{"formula": "trigonal Bi₂AcRb₃O₆", "sg": "P-3m1", "xc": "r2SCAN", "mean Bader basin volume V_Bader of Rb [Å³]": 26.8, "mean Bader basin volume V_Bader of Bi [Å³]": 31.0, "mean Bader basin volume V_Bader of Ac [Å³]": 21.6, "mean Bader basin volume V_Bader of O [Å³]": 18.4}
{"formula": "monoclinic Zn₅Ni₆Ti", "sg": "P2/m", "xc": "r2SCAN", "absorption cross section per unit volume of a small sphere in water from 400 to 700 nm [μm²/μm³]": 15, "absorption cross section per unit volume of a small sphere in water from 700 to 1350 nm [μm²/μm³]": 4.5}